According to DFT-r2SCAN, Cu2Mg3 in No. 164 has an electric field gradient Vzz at Cu of -0.20 ×10²¹ V/m², a Cu quadrupolar asymmetry parameter ηQ of 0.00, a Cu quadrupolar coupling constant CQ (absolute value) of 1.05 MHz and a highest ν_NQR(Cu) of 0.525 MHz.
According to DFT-r2SCAN, NbPd4Au in C2/m has an electric field gradient Vzz at Nb of 2.67 ×10²¹ V/m², a Nb quadrupolar asymmetry parameter ηQ of 0.30, a Nb quadrupolar coupling constant CQ (absolute value) of 20.7 MHz and a highest ν_NQR(Nb) of 3.42 MHz.
According to r2SCAN+U+rVV10, CsCrVI6 in P312 has an electric field gradient Vzz at I of -32.7 ×10²¹ V/m², an I quadrupolar asymmetry parameter ηQ of 0.96, an I quadrupolar coupling constant CQ (absolute value) of 544 MHz and a highest ν_NQR(I) of 145 MHz.
According to r2SCAN+rVV10, Cs2CaCdBr6 in P-3m1 has an electric field gradient Vzz at Cs of 2.70 ×10²¹ V/m², a Cs quadrupolar asymmetry parameter ηQ of 0.00, a Cs quadrupolar coupling constant CQ (absolute value) of 0.224 MHz, a highest ν_NQR(Cs) of 0.048 MHz, an electric field gradient Vzz at Ca of -0.41 ×10²¹ V/m² and a Ca quadrupolar asymmetry parameter ηQ of 0.00.
According to DFT-r2SCAN, Ta4FeP in P4/mcc has an electric field gradient Vzz at P of 6.82 ×10²¹ V/m² and a P quadrupolar asymmetry parameter ηQ of 0.00.
According to DFT-r2SCAN, Rh3Mg2As in No. 166 has an electric field gradient Vzz at As of -11.7 ×10²¹ V/m², an As quadrupolar asymmetry parameter ηQ of 0.00, an As quadrupolar coupling constant CQ (absolute value) of 87.9 MHz and a highest ν_NQR(As) of 44.0 MHz.
At the DFT-r2SCAN level, pyrite FeS2 shows an electric field gradient Vzz at Fe of -3.56 ×10²¹ V/m², a Fe quadrupolar asymmetry parameter ηQ of 0.00, an electric field gradient Vzz at S of 16.5 ×10²¹ V/m², a S quadrupolar asymmetry parameter ηQ of 0.00, a S quadrupolar coupling constant CQ (absolute value) of 27.7 MHz and a highest ν_NQR(S) of 13.9 MHz.
According to DFT-r2SCAN, CdZnO2 in I-42d has an electric field gradient Vzz at Cd of 4.53 ×10²¹ V/m², a Cd quadrupolar asymmetry parameter ηQ of 0.00, an electric field gradient Vzz at Zn of -0.68 ×10²¹ V/m², a Zn quadrupolar asymmetry parameter ηQ of 0.00, a Zn quadrupolar coupling constant CQ (absolute value) of 2.00 MHz and a highest ν_NQR(Zn) of 0.599 MHz.
According to r2SCAN+U, VMnCuO4 in No. 63 has an electric field gradient Vzz at Cu of -6.46 ×10²¹ V/m², a Cu quadrupolar asymmetry parameter ηQ of 0.77, a Cu quadrupolar coupling constant CQ (absolute value) of 34.4 MHz, a highest ν_NQR(Cu) of 18.8 MHz, an electric field gradient Vzz at Mn of -0.57 ×10²¹ V/m² and a Mn quadrupolar asymmetry parameter ηQ of 0.04.
According to DFT-r2SCAN, La4C2N5 in No. 12 has an electric field gradient Vzz at C of -0.54 ×10²¹ V/m² and a C quadrupolar asymmetry parameter ηQ of 0.04.
At the DFT-r2SCAN level, PdMg2Si in No. 194 shows an electric field gradient Vzz at Mg of 0.13 ×10²¹ V/m², a Mg quadrupolar asymmetry parameter ηQ of 0.00, a Mg quadrupolar coupling constant CQ (absolute value) of 0.639 MHz, a highest ν_NQR(Mg) of 0.192 MHz, an electric field gradient Vzz at Pd of 6.92 ×10²¹ V/m² and a Pd quadrupolar asymmetry parameter ηQ of 0.00.
According to r2SCAN+rVV10, C21H14BrNO in No. 2 has an electric field gradient Vzz at O of 16.0 ×10²¹ V/m², an O quadrupolar asymmetry parameter ηQ of 0.13, an O quadrupolar coupling constant CQ (absolute value) of 9.88 MHz, a highest ν_NQR(O) of 2.95 MHz, an electric field gradient Vzz at N of -6.82 ×10²¹ V/m² and a N quadrupolar asymmetry parameter ηQ of 0.58.
At the r2SCAN+rVV10 level, C8H2Cl2O4Zn in No. 14 shows an electric field gradient Vzz at Zn of 5.26 ×10²¹ V/m², a Zn quadrupolar asymmetry parameter ηQ of 0.69, a Zn quadrupolar coupling constant CQ (absolute value) of 15.5 MHz and a highest ν_NQR(Zn) of 4.33 MHz.
At the DFT-r2SCAN level, La2Au4GaSi3 in P-4m2 shows an electric field gradient Vzz at La of 5.03 ×10²¹ V/m², a La quadrupolar asymmetry parameter ηQ of 0.49, a La quadrupolar coupling constant CQ (absolute value) of 25.0 MHz, a highest ν_NQR(La) of 5.24 MHz, an electric field gradient Vzz at Ga of -7.04 ×10²¹ V/m² and a Ga quadrupolar asymmetry parameter ηQ of 0.00.
At the DFT-r2SCAN level, ScTa4C5 in R-3m shows an electric field gradient Vzz at Sc of 0.36 ×10²¹ V/m², a Sc quadrupolar asymmetry parameter ηQ of 0.00, a Sc quadrupolar coupling constant CQ (absolute value) of 1.92 MHz and a highest ν_NQR(Sc) of 0.411 MHz.
According to r2SCAN+rVV10, Cd2KCs2Br7 in No. 139 has an electric field gradient Vzz at Cs of -1.48 ×10²¹ V/m², a Cs quadrupolar asymmetry parameter ηQ of 0.00, a Cs quadrupolar coupling constant CQ (absolute value) of 0.123 MHz, a highest ν_NQR(Cs) of 0.026 MHz, an electric field gradient Vzz at K of 0.174 ×10²¹ V/m² and a K quadrupolar asymmetry parameter ηQ of 0.00.
At the DFT-r2SCAN level, La8Rh5Pd in I-4 shows an electric field gradient Vzz at Pd of -11.1 ×10²¹ V/m², a Pd quadrupolar asymmetry parameter ηQ of 0.00, a Pd quadrupolar coupling constant CQ (absolute value) of 177 MHz and a highest ν_NQR(Pd) of 53.1 MHz.
According to r2SCAN+U, NdFe3(BO3)4 in R32 has an electric field gradient Vzz at Fe of -1.48 ×10²¹ V/m² and a Fe quadrupolar asymmetry parameter ηQ of 0.28.
At the r2SCAN+rVV10 level, Ga2TeSeS in Cc shows an electric field gradient Vzz at Te of -25.6 ×10²¹ V/m², a Te quadrupolar asymmetry parameter ηQ of 0.31, an electric field gradient Vzz at Se of -33.5 ×10²¹ V/m², a Se quadrupolar asymmetry parameter ηQ of 0.43, an electric field gradient Vzz at S of -10.7 ×10²¹ V/m² and a S quadrupolar asymmetry parameter ηQ of 0.17.
At the DFT-r2SCAN level, IrSrSi3 in No. 107 shows an electric field gradient Vzz at Sr of 2.11 ×10²¹ V/m², a Sr quadrupolar asymmetry parameter ηQ of 0.00, a Sr quadrupolar coupling constant CQ (absolute value) of 15.6 MHz and a highest ν_NQR(Sr) of 2.59 MHz.
According to DFT-r2SCAN, Al12Rh4Sr3 in No. 194 has an electric field gradient Vzz at Sr of 8.93 ×10²¹ V/m², a Sr quadrupolar asymmetry parameter ηQ of 0.11, a Sr quadrupolar coupling constant CQ (absolute value) of 65.8 MHz and a highest ν_NQR(Sr) of 11.0 MHz.
According to DFT-r2SCAN, Ni2MgSc2 in No. 127 has an electric field gradient Vzz at Sc of 2.36 ×10²¹ V/m², a Sc quadrupolar asymmetry parameter ηQ of 0.01, a Sc quadrupolar coupling constant CQ (absolute value) of 12.6 MHz, a highest ν_NQR(Sc) of 2.69 MHz, an electric field gradient Vzz at Mg of 1.92 ×10²¹ V/m² and a Mg quadrupolar asymmetry parameter ηQ of 0.00.
At the r2SCAN+U level, elpasolite UNaCs2Cl6 shows an electric field gradient Vzz at Cs of 0.00 ×10²¹ V/m², an electric field gradient Vzz at Na of 0.00 ×10²¹ V/m², an electric field gradient Vzz at U of 0.00 ×10²¹ V/m², an electric field gradient Vzz at Cl of 2.42 ×10²¹ V/m², a Cl quadrupolar asymmetry parameter ηQ of 0.00 and a Cl quadrupolar coupling constant CQ (absolute value) of 4.79 MHz.
According to DFT-r2SCAN, AuCuTa2 in No. 25 has an electric field gradient Vzz at Cu of -1.35 ×10²¹ V/m², a Cu quadrupolar asymmetry parameter ηQ of 0.91, a Cu quadrupolar coupling constant CQ (absolute value) of 7.20 MHz and a highest ν_NQR(Cu) of 4.07 MHz.